Simulation summary

Calculations on F6FeInK in C2/c, no. 15 with r2SCAN+U shifted to the HSE06 gap yield a long-wavelength refractive index of 1.43, a high-frequency dielectric constant of 2.05, a real part of the complex refractive index at 589 nm of 1.44, a long-wavelength birefringence of 0.021, a birefringence (λ = 589 nm) of 0.023 and an Abbe value of 61.

Calculations on BaPdSi in P2_13, no. 198 with DFT (r2SCAN) yield a CIE L* of 77, a CIELAB a* (+ red, − green) of -4, a CIELAB b* of 2 and a chroma C* of 5.

With DFT (r2SCAN), we obtain for CaGe2Mg3 in C2/m, no. 12 a DOS at E_F of 0.26 per eV per atom.

Calculations on Y3PdSi3 in C2/m with DFT (r2SCAN) (remark: metallic, and in good metals electrons carry most of the heat) yield a bulk-to-shear modulus ratio of 1.54, a longitudinal speed of sound of 5.97 km/s, a speed of sound (transverse waves) of 3.52 km/s, a Debye sound velocity v_D of 3.90 km/s, a Θ_D of 425 K and a κ_min of 0.97 W/mK.

Calculations on V3W in Fm-3m, no. 225 with DFT (r2SCAN) yield an atomic volume of 14.0 Å^3/atom.

Calculations on ordered Hf0.5Zr0.5Co in P4/mmm, no. 123 with DFT (r2SCAN) yield a bandgap calculated with spin–orbit coupling (SOC) of 0.00 eV.

With r2SCAN+U, we obtain for Ca2FeO6W in P-1, no. 2 an average spin moment per Fe atom including induced moments of 4 μ_B.

With DFT (r2SCAN), we obtain for Ba2C2Ni in P-3m1, no. 164 a bare plasma frequency ω_pl of 3.25 eV, a Fermi velocity v_F (rms) of 4.52 ×10⁵ m/s, a ρ_0 × λ of 22.0 ×10⁻¹⁶ Ω m², an ω_p,min of 1.95 eV, a maximum Drude plasma frequency of 4.92 eV and a ρλ along the most favorable axis of 10.2 ×10⁻¹⁶ Ω m².

With DFT (r2SCAN), we obtain for BaGd2CuO5 in Pnma a Cu–O nearest-neighbor distance of 1.98 Å, a Gd–O nearest-neighbor distance of 2.32 Å and a Ba–O nearest-neighbor distance of 2.60 Å.

Calculations on BCuPd3Sr in P6/mmm, no. 191 with DFT (r2SCAN) yield a bare plasma frequency ω_pl of 3.93 eV, a Fermi velocity v_F (rms) of 6.54 ×10⁵ m/s, a ρ_0 × λ of 22.1 ×10⁻¹⁶ Ω m², an ω_p,min of 2.54 eV, a maximum Drude plasma frequency of 5.78 eV and a ρλ along the most favorable axis of 10.9 ×10⁻¹⁶ Ω m².

With r2SCAN+rVV10, we obtain for K2SrCuCl5 in Cmc21 a CBM effective mass of 0.45 m0.

With DFT (r2SCAN), we obtain for CoGaPr in Pnma, no. 62 a Co–Ga nearest-neighbor distance of 2.50 Å and a Pr–Co nearest-neighbor distance of 2.94 Å.